Calculated properties

beta-GaSe (P63/mmc), pressure: 1.5 GPa
functional: BLYP+D3
remark: doubtful: the gap is so narrow that the bands may be inverted
hole conductivity effective mass (directional harmonic mean): 0.084 mₑ
experiment: GaSe (hexagonal, P63/mmc) at ambient pressure: hole mass = 0.8 m_e (in the basal plane)

GaCuCl4 (Cmmm), pressure: 2 GPa
functional: MS2
remark: doubtful
hole conductivity effective mass (directional harmonic mean): 2.195 mₑ

SiO2 (P6322), biaxial ε_∥ = +1.5%, (11-20) plane
functional: PBE+D3
remark: doubtful
hole conductivity effective mass (directional harmonic mean): 1.721 mₑ

AlBP2 (Amm2)
functional: rVV10
hole conductivity effective mass (directional harmonic mean): 0.744 mₑ

brannerite V2CdO6, biaxial ε_∥ = +3%, (010) plane
functional: DFT-PBEsol
hole conductivity effective mass (directional harmonic mean): 1.248 mₑ
strain energy per atom: 6.489 meV per atom
mean in-plane stress (negative in compression): 2.635 GPa

SrLi4Se2Br2 (P4/mmm)
functional: DFT-PBE
hole conductivity effective mass (directional harmonic mean): 0.810 mₑ

TlI, sheet, +1% in-plane biaxial strain
functional: DFT-r2SCAN
hole conductivity effective mass (directional harmonic mean): 0.382 mₑ

hexagonal GaInO3 (P63/mmc), biaxial ε_∥ = +2%, (0001) plane
functional: DFT (LDA)
hole conductivity effective mass (directional harmonic mean): 1.506 mₑ

TiHfPbSrO6 (Pm), pressure: 6 GPa
functional: DFT-r2SCAN
remark: doubtful
hole conductivity effective mass (directional harmonic mean): 1.604 mₑ

ordered Cd0.5Mg0.5Te (P3m1), biaxial ε_∥ = -1.6%, (0001) plane
functional: GLLB-SC
hole conductivity effective mass (directional harmonic mean): 0.353 mₑ

ordered AlP0.5As0.5 (F-43m)
functional: DFT-r2SCAN
hole conductivity effective mass (directional harmonic mean): 0.307 mₑ

GaInY2O6 (P-6m2), strained +2.4% in shear between [11-20] and [0001]
functional: DFT-PBE
hole conductivity effective mass (directional harmonic mean): 1.229 mₑ
strain energy per atom: 1.893 meV per atom
shear stress τ: 1.855 GPa

KCO2 (Pbam), +4.5% shear strain between [010] and [001]
functional: DFT-PBE
remark: doubtful
hole conductivity effective mass (directional harmonic mean): 3.005 mₑ

ZnN4H8Br2 (C2/m), +2% (001) biaxial strain, out-of-plane dimension fixed
functional: DFT-r2SCAN
remark: doubtful
hole conductivity effective mass (directional harmonic mean): 1.456 mₑ

ordered Sn0.5Ge0.5S2 (P-3m1), strained +2.25% in shear between [11-20] and [0001]
functional: vdW-DF-cx
hole conductivity effective mass (directional harmonic mean): 0.603 mₑ
strain energy per atom: 0.491 meV per atom
shear stress τ: 0.330 GPa

Sc3InN4 (Pm-3m), -2.4% biaxial strain in the (001) plane
functional: mBJ
hole conductivity effective mass (directional harmonic mean): 0.572 mₑ

MgGeP2 (I-42d), on the lattice of MgSiP2
functional: DFT (LDA)
hole conductivity effective mass (directional harmonic mean): 0.256 mₑ

HfGeO4 (Pmn21)
functional: DFT-r2SCAN
hole conductivity effective mass (directional harmonic mean): 1.740 mₑ

Hg2Cd5S7 (R3m)
functional: DFT (LDA)
remark: doubtful: the gap is so narrow that the bands may be inverted
hole conductivity effective mass (directional harmonic mean): 0.110 mₑ

ordered MoSe0.5Te1.5 (P3m1), biaxial ε_∥ = +2.4%, (0001) plane
functional: DFT (LDA)
remark: doubtful: the gap is so narrow that the bands may be inverted
hole conductivity effective mass (directional harmonic mean): 1.050 mₑ

TiSi3O8 (P3m1), biaxial ε_∥ = +1.5%, (10-10) plane
functional: DFT-PBEsol
hole conductivity effective mass (directional harmonic mean): 1.461 mₑ
strain energy per atom: 4.757 meV per atom
mean in-plane stress (negative in compression): 2.778 GPa

In2AlGa3N6 (P31m), -1.5% strain applied along the [1-100] axis
functional: PW91
hole conductivity effective mass (directional harmonic mean): 0.386 mₑ

Al2LuLaO6 (I-42m)
functional: DFT-PBE
hole conductivity effective mass (directional harmonic mean): 1.062 mₑ

ordered Ga0.5Al0.5As (P3m1), biaxial ε_∥ = +1.2%, (0001) plane
functional: DFT-PBEsol
hole conductivity effective mass (directional harmonic mean): 0.164 mₑ